Calculated properties

| compound | symmetry | method | real part of the dielectric function at 633 nm | imaginary part of the dielectric function at 633 nm |
|---|---|---|---|---|
| tetragonal MgPd3Au12 | P4/mmm | r2SCAN | -8.0 | 11 |
| Li2NiAl8 | P4/mmm | r2SCAN | -21 | 32 |
| tetragonal Ti3Fe2Cu | P4/mmm | r2SCAN | 2.3 | 20 |
| La4Ir2Pt | I-42d | r2SCAN | 0.16 | 12 |